First-principles data

crystal & system & method & remark & result \\
\hline
clean (-111) facet of m-HfO2 & etch step *HfF2 + *O + HF(g) → *HfF2-F + *O-H (HF splitting its H-F bond; once the site has reacted with 2 HF), 1.31 nm² surface cell & HSE06-D3(BJ)//r2SCAN+rVV10 & not checked against measurements & adsorption energy before reaction (negative if bound) -1.18 eV \\
otherwise hydrogen-covered GaN(0001) surface & reaction SiH2(g) + NH2* → NH(SiH3)* (insertion in a surface bond) at a surface Ga atom, H adatoms at 0.75 per surface atom, one of them on an adjacent Ga, 1.05 nm² cell & rev-vdW-DF2//r2SCAN+rVV10 & not checked against measurements; a structure isn't fully relaxed; the surface rearranged as it relaxed & adsorption energy before reaction (negative if bound) -3.68 eV; reaction energy (from the separated reactants to the product) -3.03 eV \\
SiO2(101) (α-cristobalite) with 4.9 F nm⁻² & ligand transfer F* + Al(CH3)3 → CH3* + AlF(CH3)2, which hands CH3 to a top Si atom (originally bonded to 3 O and 1 F), 1.63 nm² surface cell & ωB97M-V//r2SCAN+rVV10 & not checked against measurements & adsorption energy before reaction (negative if bound) -0.49 eV; reaction energy (from the separated reactants to the separated products) -0.77 eV; reaction energy (from the separated reactants to the adsorbed products, before desorption) -1.43 eV; desorption energy of the gaseous product 0.66 eV \\
mono-F-terminated Si(100)-(2×1) (one F bonded to each dimer atom) & etch step (*Ge)2(*GeF)SiF + HF(g) → (*Ge)2SiF2 + *GeHF (HF breaking the Si-Ge dimer bond; Ge in place of three of the site's Si neighbours), 1.18 nm² surface cell & ωB97M-V//r2SCAN+rVV10 & not checked against measurements & adsorption energy before reaction (negative if bound) -0.45 eV; reaction energy (from the separated reactants to the product) -1.74 eV \\
bare C54-TiSi2(001) & etch step HCl(g) → Cl (on 1 Ti) + H (on 1 Si and 1 Ti) (HCl breaking its H-Cl bond), 1.57 nm² surface cell & rev-vdW-DF2//r2SCAN+rVV10 & not checked against measurements; the surface is metastable, as it has a lower form & adsorption energy before reaction (negative if bound) -0.51 eV; reaction energy (from the separated reactants to the product) -1.92 eV \\
Ir(111) clean surface & reaction N2H4 → NH2* + NH2* (dissociative adsorption), 1.02 nm² surface cell & r2SCAN+rVV10 & not checked against measurements & adsorption energy before reaction (negative if bound) -1.85 eV; reaction energy (from the separated reactants to the product) -1.90 eV; reaction energy (from the separated reactants to the product, at the best site found) -2.76 eV \\
unpassivated, adsorbate-free Ge(001) surface, 2×1 & reaction H2O(g) → OH* + H* (dissociative adsorption) at neighbouring atoms of two dimers in one row (bare Ge and bare Ge), 2.56 nm² surface cell & r2SCAN+rVV10 & not checked against measurements & adsorption energy before reaction (negative if bound) -0.65 eV; reaction energy (from the separated reactants to the product) -1.07 eV \\
otherwise H-covered AlN(0001) & reaction GaH(g) + NH2* → NH(GaH2)* (insertion in a surface bond) at a surface Al atom, H on three top atoms in four, a neighbouring Al bears H, 1.00 nm² cell & rev-vdW-DF2//r2SCAN+rVV10 & not checked against measurements; the surface rearranged as it relaxed & adsorption energy before reaction (negative if bound) -2.40 eV; reaction energy (from the separated reactants to the product) -1.79 eV \\